Simulation summary

Formula, Symmetry, Case, Theory, Remark, γ_surf [J/m^2]
Ir2NiSi(112) surface, I4/mcm, -, DFT (r2SCAN), -, 2.7
gamma-Ni2SiO4(310) surface, -, -, DFT (r2SCAN), -, 1.8
Ca2AuZn5(112) surface, Cmcm, -, DFT (r2SCAN), -, 0.9
LaNi2Al3(100) surface, Cmcm, spin-restricted, DFT (r2SCAN), -, 1.5
YIrGe2, Immm, (001) surface, DFT (r2SCAN), -, 1.3
MoNiP(11-21) surface, P-62m, spin-restricted, DFT (r2SCAN), -, 1.9
Hg2SeS, P-4m2, (001) surface, r2SCAN+rVV10, -, 0.3
CaZn5, P6/mmm, (0001) surface, r2SCAN+rVV10, -, 1.4
W11Al4(011) surface, P-1, -, DFT (r2SCAN), -, 3.0
Ba3GaO(210) surface, Pm-3m, -, DFT (r2SCAN), perhaps lowered by a distortion, 0.5
Sr4SnAs4, P-43n, (111) surface, r2SCAN+rVV10, may be polar, 1.0
Fe7Ni3(103) surface, P4/mmm, -, DFT (r2SCAN), -, 2.5
Li3TlNb8O22, P1, (1-22) surface, DFT (r2SCAN), -, 0.8
CoIr3(221) surface, Pm-3m, -, DFT (r2SCAN), -, 2.6
Na4UMo4O16(301) surface, I4_1/a, -, DFT (r2SCAN), perhaps lowered by a distortion, 0.5
Hf3Se, Cmcm, (112) surface, DFT (r2SCAN), -, 1.6
Nd2PtO4, Cmce, (100) surface, DFT (r2SCAN), may be polar, 2.1
Dy2MgSi2, P4/mbm, (210) surface, DFT (r2SCAN), -, 1.5
Bi8Se3, R-3m, (01-18) surface, r2SCAN+rVV10, -, 0.5
Sc5Si4(121) surface, Pnma, -, DFT (r2SCAN), -, 1.5
Sc2AgSi2(100) surface, P4/mbm, -, DFT (r2SCAN), -, 1.5
CaZnGe, P63/mmc, (0001) surface, DFT (r2SCAN), -, 0.9
Na2CuO2(011) surface, Immm, -, DFT (r2SCAN), -, 0.6
SrPdAl6, P4/mmm, (201) surface, DFT (r2SCAN), -, 1.2
Sr6P3N(21-31) surface, R-3, -, DFT (r2SCAN), -, 0.6
Zr5Si2Sb2(100) surface, Cmce, -, DFT (r2SCAN), -, 0.8
Mg2CdTeSe2(11-20) surface, P6_3mc, -, r2SCAN+rVV10, -, 0.5
Sc6MgRu5(101) surface, Immm, -, DFT (r2SCAN), -, 1.8
Fe8Al(10-11) surface, R-3, -, DFT (r2SCAN), -, 2.5
Mn6Co5Ge(132) surface, Cmmm, -, DFT (r2SCAN), -, 2.1
CaCu4Al8(100) surface, I4/mmm, -, DFT (r2SCAN), -, 1.1
KNa2CuO2(101) surface, I4mm, -, r2SCAN+rVV10, may be polar, 0.6